DFT results

When TiVSn2O8 (titanium vanadium tin oxide) in Immm is calculated with AM05 (remark: doubtful: it includes the strain energy of another functional's geometry), the ΔE_mix vs. Cmmm VSnO4 and Cmmm TiSnO4 is 6.423 meV/atom.

When Ca2CdO3 in P-3m1 is calculated with mBEEF, the atomic volume is 14 Å³ per atom.

When NiZrO3 (nickel zirconium oxide) in R-3 (+0.5% biaxial strain parallel to (10-10)) is calculated with MACE-MPA-0 (machine-learned potential), the lowest zone-center optical phonon frequency (negative if imaginary) is 151.3 1/cm.

When intermetallic SrRhGa3 in I4mm is calculated with hybrid DFT (HSE06), the electronic density of states near the Fermi level (within about 0.2 eV) is 0.471 states/eV per atom.

When HfZr5Ga3N3 in Cm is calculated with r2SCAN+rVV10+SOC, the electronic density of states near the Fermi level (within about 0.4 eV) is 0.361 states/eV per atom.

When Rb2IBrF2 in Cmcm is calculated with N12, the bulk modulus K is 16 GPa.

When ordered Cd0.5Hg0.5S in P-4m2 (under 2 GPa pressure) is calculated with DFT (r2SCAN), the atomic volume is 25 Å³ per atom.

When Rb4BeAs2 (rubidium beryllium arsenide) in R-3m is calculated with DFT (PBEsol), the bulk modulus K is 15 GPa.

We ran LAK on intermetallic MgYAuCu in F-43m and found that its electronic density of states near the Fermi level (within about 0.2 eV) is 0.592 states/eV per atom and its mean magnitude of the group velocity on the Fermi surface is 6.169 10⁵ m/s.

When vanadium phosphide in I41md is calculated with PET-OMAD-S (machine-learned potential) (remark: without LO-TO splitting), the ω_max(Γ) is 421 1/cm.

We ran PBEsol+DMFT on NbHgI4 (niobium mercury iodide) in C2/m and found that its maximum long-time d-shell magnetic moment in the paramagnetic phase is 0.569 μ_B, its maximum equal-time d-shell moment is 1.844 μ_B and its mass enhancement factor is 1.411.

We ran DFT (PBEsol) on intermetallic Fe3Al2Pb in P-3m1 (remark: without LO-TO splitting) and found that its ω_max(Γ) is 318 1/cm.

We ran hybrid DFT (HSE06) on HfV4W in F-43m and found that its lowest zone-center optical phonon frequency (negative if imaginary) is 137.8 1/cm.

We ran hybrid DFT (HSE06) on Sc2SnSe2S2 in Cm and found that its ΔEf is -1.6 eV per atom.

When intermetallic W5Nb3 in Pm is calculated with MACE-MPA-0 (machine-learned potential) (remark: without LO-TO splitting), the ω_max(Γ) is 204 1/cm.

When PdAg5 in Cmmm (+1.6% biaxial strain in the (100) plane) is calculated with DFT (r2SCAN), the atomic volume is 17 Å³ per atom.